In-Ga-Zn oxide (amorphous, 3:1:2 metal atomic ratio), Ga atom (bonded to 5 O at 1.90 to 2.14 Å), non-defective cell, melt-quench realization 5
functional: r²SCAN
remark: such values missed their lab check; a learned potential made the glass
C_Q (e²qQ/h) of ⁷¹Ga: 32.7 MHz
EFG tensor asymmetry: 0.18

amorphous InGaZnO<sub>4</sub> quenched at 270 K/ps, Ga atom (bonded to 4 O; 3.21 Å from the defect) at interstitial H (charge -1; as a hydroxyl; nearest metals Zn at 2.5 Å, In at 2.5 Å, In at 2.7 Å, Zn at 2.7 Å and Zn at 2.8 Å)
functional: HSE06 on r2SCAN geometries
remark: such values missed their lab check; a learned potential made the glass; the structure isn't a minimum in HSE06; it may ionize in a larger cell; metals trap two of the electrons, and in HSE06 such forms are almost never as stable as charge +1; includes a lasting rearrangement of the glass
C_Q (e²qQ/h) of ⁷¹Ga: 20.3 MHz

amorphous Ga-Zn oxide (Ga:Zn = 1:1), Ga atom (bonded to 4 O; 2.98 Å from the defect) at an O vacancy (charge +2; the missing O was bonded to 1 Ga and 3 Zn; nearest metals Ga at 2.1 Å, Zn at 2.2 Å, Zn at 2.2 Å, Zn at 2.2 Å and Ga at 3.0 Å)
functional: r²SCAN
remark: such values missed their lab check; a learned potential made the glass; includes a lasting rearrangement of the glass
C_Q (e²qQ/h) of ⁷¹Ga: 12.0 MHz
EFG tensor asymmetry: 0.22

amorphous Ga2O3, Ga atom (bonded to 4 O; to 5 O without the defect; 2.66 Å from the defect) at interstitial H (charge +1; as a hydroxyl; nearest metals Ga at 2.4 Å, Ga at 2.4 Å, Ga at 2.7 Å, Ga at 2.7 Å and Ga at 2.7 Å)
functional: LAK on r2SCAN geometries
remark: such values missed their lab check; a learned potential made the glass
C_Q (e²qQ/h) of ⁷¹Ga: 18.7 MHz

In-Ga-Zn oxide (amorphous, 2:1:2 metal atomic ratio), Ga atom (bonded to 5 O; 2.40 Å from the defect) at an O vacancy holding two H (charge +2; as one H on metal and a hydroxyl; the missing O was bonded to 2 In, 1 Ga and 1 Zn; nearest metals Zn at 1.9 Å, In at 2.2 Å, Ga at 2.4 Å, In at 2.6 Å and Zn at 3.2 Å)
functional: LAK on r2SCAN geometries
remark: such values missed their lab check; a learned potential made the glass; the sign means little, as η is near 1
C_Q (e²qQ/h) of ⁷¹Ga: 22.6 MHz

In-Ga-Zn oxide (amorphous, 2:2:1 metal atomic ratio), Ga atom (bonded to 4 O at 1.80 to 1.90 Å), non-defective cell, melt-quench realization 5
functional: r2SCAN with semicore states
remark: such values missed their lab check; a learned potential made the glass
C_Q (e²qQ/h) of ⁷¹Ga: 29.7 MHz

amorphous ternary oxide containing indium and gallium in a mole ratio of 1 to 1, Ga atom (bonded to 5 O at 1.82 to 2.31 Å), non-defective cell, melt-quench realization 2
functional: HSE06 on r2SCAN geometries
remark: such values missed their lab check; a learned potential made the glass
C_Q (e²qQ/h) of ⁷¹Ga: -25.5 MHz

In-Ga-Zn oxide (amorphous, 1:3:2 metal atomic ratio), Ga atom (neighbours O at 1.85, 1.86 and 1.87 Å; H at 1.57 Å; nearest metal Ga at 3.03 Å; 1.57 Å from the defect) at interstitial H (charge -1; as H on metal; nearest metals Ga at 1.6 Å, Ga at 2.4 Å, Zn at 2.4 Å, Ga at 2.8 Å and Zn at 2.9 Å)
functional: HSE06 on r2SCAN geometries
remark: such values missed their lab check; a learned potential made the glass; usually not the lowest form at this charge; includes a lasting rearrangement of the glass
C_Q (e²qQ/h) of ⁷¹Ga: -18.8 MHz
EFG tensor asymmetry: 0.63

amorphous ternary oxide containing gallium and zinc in a mole ratio of 5 to 1, Ga atom (bonded to 5 O at 1.85 to 2.09 Å), non-defective cell, melt-quench realization 2
functional: LAK on r2SCAN geometries
remark: such values missed their lab check; a learned potential made the glass
C_Q (e²qQ/h) of ⁷¹Ga: -23.8 MHz

amorphous In-Ga-Zn oxide (In:Ga:Zn = 3:1:1), Ga atom (bonded to 4 O; 3.32 Å from the defect) at an O vacancy holding one H (charge +1; as H on metal; the missing O was bonded to 2 In and 1 Ga; nearest metals Ga at 1.6 Å, In at 2.2 Å, In at 2.6 Å, In at 3.2 Å and In at 3.6 Å)
functional: HSE06 on r2SCAN geometries
remark: such values missed their lab check; a learned potential made the glass; the sign means little, as η is near 1
C_Q (e²qQ/h) of ⁷¹Ga: -13.9 MHz

In-Ga-Zn oxide (amorphous, 2:3:1 metal atomic ratio), Ga atom (bonded to 4 O at 1.80 to 1.88 Å), non-defective cell, melt-quench realization 1
functional: LAK on r2SCAN geometries
remark: such values missed their lab check; a learned potential made the glass
C_Q (e²qQ/h) of ⁷¹Ga: 18.9 MHz

amorphous ternary oxide containing indium and gallium in a mole ratio of 1 to 5, Ga atom (bonded to 4 O; 3.36 Å from the defect) at an O vacancy holding one H (charge +1; as H on metal; the missing O was bonded to 3 Ga; nearest metals Ga at 1.9 Å, Ga at 2.1 Å, Ga at 2.3 Å, In at 3.0 Å and Ga at 3.4 Å)
functional: HSE06 on r2SCAN geometries
remark: such values missed their lab check; a learned potential made the glass
C_Q (e²qQ/h) of ⁷¹Ga: 20.7 MHz

In-Ga-Zn oxide (amorphous, 1:1:2 metal atomic ratio), Ga atom (neighbours O at 1.81, 1.83 and 1.84 Å; H at 1.65 Å; nearest metal Zn at 2.91 Å; 1.65 Å from the defect) at an O vacancy holding one H (charge -1; as H on metal; the missing O was bonded to 1 In, 1 Ga and 2 Zn; nearest metals Zn at 2.0 Å, Ga at 2.0 Å, In at 2.1 Å, Zn at 2.3 Å and Zn at 3.4 Å)
functional: LAK on r2SCAN geometries
remark: such values missed their lab check; a learned potential made the glass; it may ionize in a larger cell; metals trap two of the electrons, and in HSE06 such forms are almost never as stable as charge +1; the sign means little, as η is near 1
C_Q (e²qQ/h) of ⁷¹Ga: -13.0 MHz
EFG tensor asymmetry: 0.98